[PBEsol] 4-atom iridium nucleus on the clean monoclinic HfO2(-111) surface, lowest-energy structure found, unreacted with the surface (remark: the same calculation in r2SCAN+rVV10 missed its lab check): formation energy per atom relative to the bulk metal = 2.71 eV, energy released per atom on forming the adsorbed cluster from free gas-phase atoms (positive if exothermic) = 5.66 eV
[DD-RSH-CAM] corundum-type gallium oxide, point defect F_{O}: nearest-neighbor F-Ga distance (charge state +1) = 2.02 angstrom, distance of the F atom from the lattice site, charge +1 = 0.13 angstrom
[LAK on r2SCAN geometries] amorphous In-Ga-Zn oxide (In:Ga:Zn = 2:1:1), O atom (bonded to 2 In and 2 Zn; 2.44 Å from the defect) at an O vacancy (charge +2; the missing O was bonded to 2 In, 1 Ga and 1 Zn; nearest metals Zn at 2.2 Å, Ga at 2.4 Å, In at 2.4 Å, In at 2.6 Å and Zn at 3.5 Å) (remark: such values missed their lab check; a learned potential made the glass): electric quadrupole coupling constant C_Q of the O-17 nucleus = 2.12 MHz
[RPBE on r2SCAN geometries] tantalum (#229), point defect Co_{Ta} (remark: not checked against measurements): E_sol(Co) vs. bulk Co = 0.01 eV
[LDA on r2SCAN+rVV10 geometries] Ru/o-Hf0.5Zr0.5O2/Ru stack in short circuit ((111)-oriented Pca2_1 film, (0001)-oriented metal), 6 cation planes thick, ordered alloy, hcp Ru strained to fit the film, abrupt single-domain model, polarization counted from cubic fluorite, with 1/2 O added for each outermost cation at its top interface, at the top electrode (remark: the same calculation in r2SCAN+rVV10 missed its lab check; includes any change in the interface's bonding): switching-induced shift of the electron injection barrier (P away from minus toward the electrode) = -0.11 eV
[r2SCAN ΔSCF on r2SCAN+rVV10 geometries] (2×2)-O/Ru(0001) (0.25 ML, hcp hollow), N atom (bonded to O, and to Ru of the surface) of intact adsorbed NO, adsorption density 0.99 nm⁻² (remark: not checked against measurements): N 1s binding energy shift relative to N bonded to 3 H in gas-phase NH3, with the work function of the adsorbate-free surface added = 0.01 eV, initial-state contribution to ΔCEBE(N 1s) w.r.t. N bonded to 3 H in an isolated NH3 molecule, with the work function φ of the adsorbate-free slab added = 5.70 eV, N 1s binding-energy shift due to final-state effects, relative to nitrogen bonded to 3 hydrogen atoms in gaseous NH3, after adding the work function of the surface without adsorbates = -5.69 eV
[detailed balance with unit sticking on optB88-vdW//rev-vdW-DF2] HBr on the (111) surface of molybdenum (remark: the same calculation in rev-vdW-DF2 missed its lab check on binding energies): desorption rate constant at 200 °C, log10(k/s⁻¹) = 9.8, desorption rate constant at 300 °C, log10(k/s⁻¹) = 10.6, desorption rate constant at 400 °C, log10(k/s⁻¹) = 11.1
[r2SCAN] F_i defect in amorphous In-Ga-Zn oxide, cation ratio In:Ga:Zn = 3:2:1, q = -1, fluoride, d(F–Ga) = 1.91 Å, d(F–In) = 2.49 Å (remark: a learned potential made the glass): harmonic wavenumber of the highest localised defect vibration (host immobilised) = 392 cm-1, Bader charge of that F = -0.80 e
[DD-PBE0 + transition-state theory with r2SCAN prefactors] interstitial H in amorphous In-Zn oxide (In:Zn = 1:2), 156-atom sample no. 5 (remark: a learned potential made the glass; the activation energy is too high, to judge by measurements): log10(D [cm²/s]) (q = +1, T = 100 °C) = -18.3, log10(D [cm²/s]) (q = +1, T = 200 °C) = -14.6, log10(D [cm²/s]) (q = +1, T = 300 °C) = -12.1, log10(D [cm²/s]) (q = +1, T = 400 °C) = -10.4
[scalar-relativistic r2SCAN] isolated He⁰–Tc⁰ atom pair, lowest state found, φ defined by V(r) = (Z_1Z_2e²/4πε_0r)φ(r) (remark: not checked against measurements): screening function φ(0.07 Å) = 0.574, screening function φ(0.1 Å) = 0.478, screening function φ(0.125 Å) = 0.414, screening function φ(0.15 Å) = 0.359, screening function φ(0.2 Å) = 0.280, screening function φ(0.25 Å) = 0.227
[r2SCAN+rVV10 with HSE06 band edges + a polaron self-interaction correction] greenockite (cadmium sulfide), point defect P_{S}, best-case growth conditions for incorporation, μ_P = -0.24 eV and μ_S = -1.53 eV with the elemental standard states as zero (remark: not checked against measurements): ΔEf(q = 0) with the Fermi energy at the VBM = 1.36 eV
[r2SCAN] low-density a-InGaZnO4 (ρ = 5.53 g/cm³), In atom (neighbours O at 2.02, 2.05, 2.13, 2.14 and 2.62 Å; nearest metal Zn at 3.08 Å; 2.41 Å from the defect) at an O vacancy (charge +2; the missing O was bonded to 3 In and 1 Zn; nearest metals In at 2.2 Å, In at 2.4 Å, In at 2.8 Å, In at 3.3 Å and Zn at 3.5 Å) (remark: such values missed their lab check, which had only other elements; a learned potential made the glass; includes a lasting rearrangement of the glass): ¹¹⁵In quadrupolar coupling constant C_Q = -344 MHz, EFG tensor asymmetry = 0.31
[HSE06 ΔSCF on r2SCAN+rVV10 geometries] Si(100)-(2×1):F with F–Si–Si–F dimers, surface Si atom (bonded to F and 2 Si, and to O of the adsorbate; 1.4 Å below the adsorbate-free surface's top heavy atom) beside reacted acetic acid (inserted into a surface Si-Si bond), adsorption density 0.85 nm⁻² (remark: other products may be lower): Si 2p3/2 core-electron binding energy (CEBE) from the adsorbate-free substrate's vacuum level on a scale anchored to one measured line = 107.54 eV, Si 2p3/2 relative binding energy (substrate line set to zero) = 1.82 eV
[transition-state theory on rev-vdW-DF2//r2SCAN+rVV10] hydroxylated monoclinic ZrO2(-111), with 4.5 bridging OH per nm², reaction O-H* + Hf(NMe2)4 → O-Hf(NMe2)3* + HNMe2 (Hf(NMe2)4 = tetrakis(dimethylamido)hafnium) at a full inhibitor layer of butylphosphonic acid (bound by BuPO3H2 + OH* → PC4H10O3* + H2O; 4.5 per nm²), less one molecule per cell,, 1.33 nm² cell, gas at 10 Pa (remark: not checked against measurements; a higher saddle may lie on the way; an unconfirmed saddle; the reference layer relaxed to a lower form; with estimated vibrations): log10 of the first-order rate constant for reaction of the adsorbed species, in s⁻¹, at 250 °C = -10.5
[r2SCAN-D4//ωB97X-D3(BJ)] electron-impact ion-pair formation from gas-phase RuF3(OH) giving RuF2(OH)⁺ and F⁻ (remark: not checked against measurements; a ground state's spin is unsure): thermochemical threshold Eth(0 K) = 10.09 eV
[r2SCAN] interstitial C at the asymmetric 52.2° grain boundary (3 -4 0)/(2 -11 10) (Σ75) in fcc Ir, site ranked 51 of 160 from the most stable by a learned potential, 0.9 solute atoms per nm² (remark: not checked against measurements): impurity segregation energy from the most stable site in the iridium bulk (negative if the impurity is bound) = -1.11 eV